FeMn3Al2 in P4/mmm by PBEsol => volume 11.7 Å³ per atom
Ba2FeTaO6 in Fm-3m by PBEsol (remark: not the ground state) => volume 13.2 Å³ per atom